1. CuAlGeS4 (I-4), substitutional F on the S site, at the defect's most favorable μ limit: r2SCAN with HSE06 band edges energy of formation for net charge +1 with the electron chemical potential at the VBM 0.71 eV, energy of formation for net charge 0 with the electron chemical potential at the VBM 1.89 eV, energy of formation for net charge -1 with the electron chemical potential at the VBM 3.45 eV
2. Ca2SbF (Cmce), (001) face, outermost layer Sb, subsurface Ca: r2SCAN+rVV10 onset of empty surface states below the bulk CB edge 0.53 eV, mean in-plane tensile surface stress 0.9 N/m
3. V2CuAl (P2_1/m), (10-1) face, outermost layer V, subsurface V: r2SCAN meta-GGA WF 3.77 eV
4. wolframite-type ScTaO4 (P2/c), Sc interstitial: r2SCAN with HSE06 band edges E(3+/2+) - E_VBM 4.18 eV, E_CBM - E(3+/2+) 1.62 eV, E(2+/+) - E_VBM 4.51 eV, E_CBM - E(2+/+) 1.29 eV, E(+/0) - E_VBM 4.80 eV, E_CBM - E(+/0) 1.00 eV
5. Ca5(BO3)3F (Cm), S on F's site, in the growth that favours it most: r2SCAN with HSE06 band edges ΔH_f (E_F = E_VBM + E_g/2) 1.45 eV
6. Mo2C (Pbcn), dilute Co dopant: r2SCAN meta-GGA (remark: it replaces Mo) solution enthalpy at the solid solubility limit 1.19 eV, relaxation volume ΔV_rel -3.4 Å³ per solute atom, μ_solute 1.5 μ_B
7. fibrous red phosphorus (P), interstitial H: r2SCAN+rVV10 with HSE06 band edges zero-phonon line for hole capture in charge state -1 1.44 eV, d_FC (hole capture, initial charge state -1) 0.28 eV, emission maximum assuming radiative hole capture by a center of charge -1 1.16 eV, FWHM at 300 K of the luminescence from hole capture by a centre of charge -1 0.31 eV
8. SrZnPF (P4/nmm), missing Sr atom: r2SCAN with HSE06 band edges E(0/-) - E_VBM 0.05 eV, E_CBM - E(0/-) 1.66 eV, E(-/2-) - E_VBM 0.20 eV, E_CBM - E(-/2-) 1.51 eV
9. AlN, substitutional Hf on the Al site adjacent to substitutional Si on the Al site: PBE0 (remark: the host may rearrange around Hf_Al–Si_Al(-2)) pairing energy (Hf(Al) (q = -1) + Si(Al) (q = -1) → (Hf(Al)-Si(Al)) (q = -2), isolated defects minus complex) 1.66 eV
10. La5Ir2O12 (C2/m), (001) face, outermost layer half a layer of Ir, subsurface 2 O: r2SCAN meta-GGA WF 5.31 eV
11. ZrGe2O6 (C2/c), (100) face, outermost layer O, subsurface Ge, O and O, from the bulk band edges: r2SCAN meta-GGA ionization potential (IP) 8.59 eV
12. V2P (Pnma), (210) surface, ending in P over V: r2SCAN meta-GGA WF 4.44 eV
13. 2H-TaSe2 (P63/mmc), (0001) surface, ending in Se over Ta: r2SCAN+rVV10 local moment on the tantalum atoms nearest the surface 0.27 μ_B
14. B-Ta2O5, substitutional Au on the Ta site: r2SCAN with HSE06 band edges zero-phonon line (ZPL) for electron capture at q = -1 2.40 eV, d_FC (electron capture, initial charge state -1) 1.10 eV, mean phonon energy E_ph for capture of an electron by the -1 charge state 70 meV, lower bound on the Huang–Rhys factor S for electron capture in charge state -1 15.6, classical NMP barrier (e⁻ capture, initial charge state -1) 0.38 eV, PL peak position for radiative electron capture by the -1 charge state 1.30 eV
15. CsTaB2O6 (Pmn2_1), missing O atom, site 2a: 0 0.04 0.38: DD-RSH-CAM (remark: further charges may be stable) E(2+/+) - E_VBM 5.60 eV, E_CBM - E(2+/+) 1.42 eV
16. CaCTeO5 (Pbca), (011) face, outermost layer Ca, subsurface CaTeO, from the bulk band edges: HSE06 hybrid DFT EA 0.92 eV
17. YNi2B2C (I4/mmm), neutral C vacancy, C-rich: r2SCAN meta-GGA E_form 0.70 eV
18. YAgSe2 (P2_12_12_1), (001) face, outermost layer Se, subsurface YAg, Se and Se: r2SCAN meta-GGA computed band gap at the surface 1.57 eV
19. KAgO (I4/mmm), missing O atom, at the defect's most favorable μ limit: r2SCAN with HSE06 band edges (remark: further charges may be stable) energy of formation for net charge +1 with the electron chemical potential at the VBM 0.74 eV, energy of formation for net charge 0 with the electron chemical potential at the VBM 1.45 eV
20. CaSn2N2 (R-3m): r2SCAN+rVV10 E_exfol 19.9 meV Å⁻², E_exf per atom 38 meV per atom, E_exf (lower-energy stacking) 24.0 meV Å⁻²
21. TiAl3-type VPd3, (101) face, outermost layer Pd, subsurface Pd and V: r2SCAN meta-GGA WF 4.62 eV
22. Ho(TeO3)Cl (Pnma), (010) face, outermost layer O, subsurface HoTeOCl, from the bulk band edges: HSE06 hybrid DFT (remark: 4f levels left out) EA 2.87 eV
23. CuWO3F2 (P2_1/m), neutral missing O atom, Wyckoff 4f, x = 0.12, y = 0.11, z = 0.31, oxygen-rich growth conditions: r2SCAN meta-GGA (remark: ends as F on O's site beside a vacancy of F) E_form 3.15 eV
24. SrB4O7 (Pmn2_1), (110) face, outermost layer SrO, subsurface O: r2SCAN meta-GGA computed band gap at the surface 5.25 eV